- amorphous Ga-Zn mixed oxide with a molar Ga-to-Zn ratio of 2:1, O atom (bonded to 2 Ga and 1 Zn; 2.71 Å from the defect) at an O vacancy (charge 0; the missing O was bonded to 3 Ga; nearest metals Ga at 1.3 Å, Ga at 1.8 Å, Ga at 2.9 Å, Zn at 3.4 Å and Ga at 3.5 Å): r2SCAN (remark: such values missed their lab check; a learned potential made the glass; includes a lasting rearrangement of the glass; the sign means little, as η is near 1) ¹⁷O NMR quadrupolar coupling parameter C_Q 4.08 MHz, quadrupolar asymmetry parameter η_Q 0.94
- amorphous In-Ga-Zn oxide (In:Ga:Zn = 1:4:1), O atom (bonded to 1 In, 2 Ga and 1 Zn; to 1 In and 2 Ga without the defect; 2.96 Å from the defect) at an O vacancy holding one H (charge +1; as H on metal; the missing O was bonded to 2 Ga and 1 Zn; nearest metals Zn at 1.6 Å, Ga at 1.7 Å, Ga at 3.1 Å, Ga at 3.1 Å and Ga at 3.3 Å): LAK on r2SCAN geometries (remark: such values missed their lab check; a learned potential made the glass) ¹⁷O NMR quadrupolar coupling parameter C_Q 4.34 MHz
- a-InGaZnO (In:Ga:Zn = 2:3:1), O atom (bonded to 1 In, 1 Ga and 1 Zn; 2.88 Å from the defect) at an O vacancy holding two H (charge +2; as one H on metal and a hydroxyl; the missing O was bonded to 1 In and 2 Ga; nearest metals Ga at 1.9 Å, In at 2.1 Å, Ga at 2.5 Å, In at 3.1 Å and Ga at 3.5 Å): LAK on r2SCAN geometries (remark: such values missed their lab check; a learned potential made the glass) ¹⁷O NMR quadrupolar coupling parameter C_Q 4.10 MHz
- amorphous In-Ga mixed oxide with a molar In-to-Ga ratio of 1:5, O atom (bonded to 3 Ga; 3.19 Å from the defect) at an O vacancy (charge 0; the missing O was bonded to 3 Ga; nearest metals Ga at 1.5 Å, Ga at 1.7 Å, Ga at 1.9 Å, Ga at 3.6 Å and Ga at 3.6 Å): LAK on r2SCAN geometries (remark: such values missed their lab check; a learned potential made the glass) ¹⁷O NMR quadrupolar coupling parameter C_Q 5.70 MHz
- a-InGaZnO (In:Ga:Zn = 3:1:1), O atom (bonded to 1 In, 1 Ga and 1 Zn at 1.78 to 2.10 Å), quenched structure 6, no defects: LAK on r2SCAN geometries (remark: such values missed their lab check; a learned potential made the glass) ¹⁷O NMR quadrupolar coupling parameter C_Q 4.51 MHz
- amorphous In-Ga mixed oxide with a molar In-to-Ga ratio of 1:2, O atom (bonded to 1 In and 2 Ga at 1.86 to 2.08 Å), quenched structure 4, no defects: r2SCAN with semicore states (remark: such values missed their lab check; a learned potential made the glass) ¹⁷O NMR quadrupolar coupling parameter C_Q 4.16 MHz
- amorphous Ga-Zn mixed oxide with a molar Ga-to-Zn ratio of 1:1, O atom (bonded to 1 Ga and 3 Zn; 2.86 Å from the defect) at an O vacancy with one H 2.5 Å away (charge -1; as H on metal; the missing O was bonded to 1 Ga and 2 Zn; the metals nearest to the vacant site are Ga at 1.6 Å, Zn at 1.7 Å, Zn at 2.2 Å, Ga at 2.9 Å and Ga at 3.3 Å): LAK on r2SCAN geometries (remark: such values missed their lab check; a learned potential made the glass; metals trap two of the electrons) ¹⁷O NMR quadrupolar coupling parameter C_Q -1.84 MHz